With PBEsol on r2SCAN+rVV10 geometries, we obtain for the Au(111)/w-ZnO(0001)/Au(111) capacitor in short circuit (idealized single-domain stack with sharp interfaces, film of 8 cation planes, its in-plane lattice imposed on cubic close-packed Au) (remark: the same calculation in HSE06 missed its lab check; an electrode reconstructed; carriers spilled into the film in r2SCAN+rVV10, so barriers and fields reflect a pinned band edge, not the interface) an electron barrier (interface that the polarization points away from) of 0.18 eV, an electron barrier (interface that the polarization points toward) of -0.26 eV, a hole barrier (interface that the polarization points away from) of 0.53 eV and a hole barrier (interface that the polarization points toward) of 0.98 eV. Calculations on a short-circuited Pt(001)/PbTiO3(001)/Pt(001) capacitor with a tetragonal P4mm film (17 cation planes thick, ending in PbO, fcc Pt strained to fit the film, abrupt single-domain model, with Ca in place of all the outermost cations at its top interface, polarized toward the top interface) with r2SCAN+rVV10 (remark: the same calculation in HSE06 missed its lab check; carriers spilled into the film in r2SCAN+rVV10, so barriers and fields reflect a pinned band edge, not the interface) yield an electron barrier (interface that the polarization points away from) of 1.05 eV, an electron barrier (interface that the polarization points toward) of -0.37 eV, a hole barrier (interface that the polarization points away from) of 0.90 eV and a hole barrier (interface that the polarization points toward) of 2.32 eV. With PBEsol with a finer k-mesh on r2SCAN+rVV10 geometries, we obtain for an MFM capacitor at 0 V (ferroelectric: Pca21 ZrO2 (111), both electrodes: Cu (111)) (6 cation layers thick, fcc Cu strained to match the film, abrupt interfaces, single domain, polarization referenced to cubic fluorite) (remark: the same calculation in HSE06 missed its lab check; the electrode is strained by up to 5.3%) an electron barrier (interface that the polarization points away from) of 1.29 eV, an electron barrier (interface that the polarization points toward) of 1.15 eV, a hole barrier (interface that the polarization points away from) of 2.55 eV and a hole barrier (interface that the polarization points toward) of 2.69 eV. Calculations on a shorted capacitor of wurtzite Al0.86Sc0.14N (0001) between Pt(111) electrodes (8 cation planes thick, ordered alloy with zigzag chains of the rarer cation, fcc Pt strained to fit the film, abrupt single-domain model) with TASK on r2SCAN+rVV10 geometries (remark: the same calculation in HSE06 missed its lab check) yield an electron barrier (interface that the polarization points away from) of 2.90 eV, an electron barrier (interface that the polarization points toward) of 3.15 eV, a hole barrier (interface that the polarization points away from) of 1.69 eV and a hole barrier (interface that the polarization points toward) of 1.44 eV.